Fe2Co3PdNi2 [Cmmm] | EAM (force field) | lowest optical-branch frequency at the BZ center (negative for an imaginary mode) 104.6 cm-1
In4Al3PAs6 [R3m] | SevenNet-0 (machine-learned potential) | lowest optical-branch frequency at the BZ center (negative for an imaginary mode) 25.02 cm-1
C5H4F2OS2 [C2/c], under biaxial strain of +1% in the (100) plane | rVV10 (remark: doubtful) | harmonic mean of the directional hole effective masses 3.233 m_0
Zr2AlO [P63/mmc] | PBEsol | lowest optical-branch frequency at the BZ center (negative for an imaginary mode) 79.74 cm-1
L21 CeAu2In | LDA (remark: doubtful) | average vF 2.406 10⁵ m/s
Ca2RhZnO6 [C2/m], at 10 GPa | HSE06 | magnetic moment per atom 0.30 μ_B/atom
C4H8N2O4 [C2/m] | r2SCAN+D3(BJ) | calculated lowest direct bandgap 3.308 eV
Y5N [R-3m] | optPBE-vdW | E_form -0.59 eV/atom